First-principles data

Sn3PbSSeTe2 [I4mm] | PET-OMat-S (machine-learned potential) (remark: doubtful: the cell and its end members may not have kept one structure) | alloy formation enthalpy from the P4mm parent compounds Pb$_4$SSeTe$_2$ and Sn$_4$SSeTe$_2$: 2.595 meV/atom